Compound & Symmetry & Case & Method & Result \\
\hline
Al3BN2P2 & P-4m2 & +1.6% biaxial strain in the (001) plane & TPSS & E_strain 4.291 meV per atom; ⟨σ∥⟩ (tension positive) 3.290 GPa \\
BeMg2S3 & Cc, No. 9 & +4.5% shear strain between [010] and [001] & r2SCAN & E_strain 4.578 meV per atom; shearing stress (τ) 1.663 GPa \\
Si2Sn & P3m1, No. 156 & +3.6% biaxial strain in the (0001) plane, other dimensions held & r2SCAN & E_strain 32.62 meV per atom; ⟨σ∥⟩ (tension positive) 5.401 GPa \\
wurtzite AlP & P63mc & -1% biaxial strain in the (0001) plane & LDA & E_strain 2.484 meV per atom; ⟨σ∥⟩ (tension positive) -2.016 GPa \\
GeSn & P-3m1, No. 164 & +1.6% biaxial strain in the (0001) plane, other dimensions held & GFN1-xTB (tight binding) & E_strain 4.866 meV per atom; ⟨σ∥⟩ (tension positive) 1.663 GPa \\
N4SiSnZn2 & I-4, No. 82 & -1% biaxial strain in the (001) plane & r2SCAN+D3(BJ) & E_strain 1.664 meV per atom; ⟨σ∥⟩ (tension positive) -2.319 GPa \\
O3Sr2Zn & Pnma, No. 62 & -1% biaxial strain in the (100) plane & r2SCAN & E_strain 1.470 meV per atom; ⟨σ∥⟩ (tension positive) -1.637 GPa \\
A15 PtTi3 & - & +4.5% shear strain between [001] and [110] & PET-OMat-S (machine-learned potential) & E_strain 5.613 meV per atom; shearing stress (τ) 2.645 GPa \\
TiNiGe & Pnma & +1.5% biaxial strain in the (001) plane & HISS & E_strain 5.433 meV per atom; ⟨σ∥⟩ (tension positive) 4.424 GPa \\
Y2LuAlO6 & R-3 & +2% biaxial strain in the (10-10) plane & SevenNet-l3i5+D3(BJ) (machine-learned potential) & E_strain 7.836 meV per atom; ⟨σ∥⟩ (tension positive) 5.116 GPa \\
S4TeZn5 & P3m1, No. 156 & -3% uniaxial strain along [1-100] & Stillinger-Weber (force field) & E_strain 7.426 meV per atom; longitudinal stress in uniaxial tension (+) or compression (−) -3.480 GPa \\
VPd2Pt & P4/mmm & -1.6% biaxial strain in the (100) plane & SevenNet-l3i5 (machine-learned potential) & E_strain 5.819 meV per atom; ⟨σ∥⟩ (tension positive) -4.039 GPa \\
B3InN4 & Cm, No. 8 & +1% biaxial strain in the (001) plane & SevenNet-l3i5 (machine-learned potential) & E_strain 2.188 meV per atom; ⟨σ∥⟩ (tension positive) 3.892 GPa \\
ilmenite-type ZnSnO3 & R-3 & +3.6% uniaxial strain along [0001] & WC & E_strain 7.416 meV per atom; longitudinal stress in uniaxial tension (+) or compression (−) 5.750 GPa \\
MgO5Zn4 & I4/mmm, No. 139 & +1.5% biaxial strain in the (100) plane, other dimensions held & PET-OMAD-S (machine-learned potential) & E_strain 5.105 meV per atom; ⟨σ∥⟩ (tension positive) 5.438 GPa \\
As5Ga6InSb2 & Imm2, No. 44 & +2% biaxial strain in the (001) plane, other dimensions held & PBEsol & E_strain 8.193 meV per atom; ⟨σ∥⟩ (tension positive) 2.505 GPa \\